Simulation summary

* cristobalite-type germania (space group P4_12_12, no. 92): r2SCAN Hill shear modulus 25.78 GPa, Young's modulus (Voigt–Reuss–Hill average) 54.53 GPa, C11 48.99 GPa, C12 2.50 GPa, C13 9.67 GPa, C33 43.17 GPa; vs expt.: GeO2 (amorphous, glass): Young's modulus = 43.3 GPa; GeO2 (rutile structure, P42/mnm): shear modulus = 150.8 GPa (298 K, isotropic average)
* TiNbAl6 (space group P4/mmm, no. 123): PET-MAD-S 1.6 (machine-learned potential) Hill shear modulus 92.76 GPa, Young's modulus (Voigt–Reuss–Hill average) 217.1 GPa, C11 199.9 GPa, C12 88.32 GPa, C13 46.57 GPa, C33 226.2 GPa
* In5GaAl2As6Sb2 (space group Pm, no. 6): PET-MAD-S 1.6 (machine-learned potential) Hill shear modulus 27.65 GPa, Young's modulus (Voigt–Reuss–Hill average) 71.20 GPa, Poisson's ratio from the Hill-averaged bulk and shear moduli 0.287, empirical Vickers hardness estimate 4.176 GPa, longitudinal sound speed in the polycrystalline material 4.220 km s⁻¹, aggregate shear-wave velocity V_S 2.305 km s⁻¹
* MgCdZn2S4 (space group Pm): PET-MAD-S 1.6 (machine-learned potential) Hill shear modulus 24.68 GPa, Young's modulus (Voigt–Reuss–Hill average) 65.89 GPa